Computed values

Ac₂HgO₄ in C2/m | r2SCAN meta-GGA | closest Hg–O contact distance 1.98 Å | closest Ac–O contact distance 2.47 Å
NaLiMnTe₂ in P3m1 | r²SCAN+rVV10 | closest Mn–Te contact distance 2.69 Å | closest Li–Te contact distance 2.72 Å | closest Na–Te contact distance 3.15 Å
Cs₃SrNi₂F₉ in P3̄m1 | r²SCAN+U | electron band mass 24.00 m_e
GaUBr₆ in C2/m | r²SCAN+rVV10 | volume 34.1 Å³/atom
Ce₂PdGa₁₂ in P4/nbm | r2SCAN meta-GGA | total magnetic moment per atom 0.00 Bohr magnetons per atom
SrPt2CuSi2 in P-3m1 | r2SCAN meta-GGA | Drude plasma frequency 5.99 eV | root-mean-square Fermi velocity 9.02 ×10⁵ m/s | resistivity–mean free path product (ρλ) 13.7 ×10⁻¹⁶ Ω m² | minimum plasma frequency 1.14 eV | maximum plasma frequency 7.29 eV | resistivity–mean free path product along the best axis 9.39 ×10⁻¹⁶ Ω m²
HoSb in Fm3̄m | r²SCAN+rVV10 | ε_2 at 3 eV excluding the intraband (Drude) term 11 | ε_2 at 5 eV excluding the intraband (Drude) term 13
SnO in P212121 | r2SCAN meta-GGA | elastic constant C11 39.1 GPa | elastic constant C12 13.4 GPa | elastic constant C13 18.5 GPa | elastic constant C22 35.0 GPa | elastic constant C23 20.1 GPa | elastic constant C33 51.1 GPa
Li₈IrO₆ in R3̄ | r2SCAN meta-GGA | density 4.57 g/cc
Ni₅ZnGa₂ in Cmmm | r2SCAN meta-GGA | Drude plasma frequency 3.16 eV | root-mean-square Fermi velocity 4.04 ×10⁵ m/s | resistivity–mean free path product (ρλ) 22.3 ×10⁻¹⁶ Ω m² | minimum plasma frequency 2.63 eV | maximum plasma frequency 3.88 eV | resistivity–mean free path product along the best axis 16.4 ×10⁻¹⁶ Ω m²
Hf₄Cu₂S in C2/m | r2SCAN meta-GGA | N(E_F) including spin-orbit coupling 0.64 per eV per atom | atomization energy per atom with SOC 5.51 eV per atom
Au₂ZnSn₂ in P2₁/m | r2SCAN meta-GGA | bulk modulus K 75 GPa